r²SCAN run on InAl5P2As4 (space group P1) finished: computed band gap Eg = 1.60 eV